First-principles data

DD-PBE0+SOC predicts that AlGa₃TiO₈ (Cm) (at 15 gigapascals) has a calculated energy gap of 5.3 eV.
r²SCAN predicts that Cu2GaBSe4 (I-4) has a calculated energy gap of 1.3 eV.